NiAs-type BaO (P63/mmc) by MACE-MPA-0 (machine-learned potential) → ΔH_f -2.58 eV per atom [measured: BaO (Fm-3m): formation enthalpy = -133 kcal/mol (298 K)]
CoRh2S4 (Fd-3m) by BLYP (remark: doubtful: it includes the strain energy of another functional's geometry) → ΔH_f -0.48 eV per atom